[HSE06] Th3Zr2Pt5Sn5 (space group R3m): calculated E_g = 1.1 eV
[r²SCAN+U] MnBa4O5 (space group P-1): calculated density = 5.90 g cm⁻³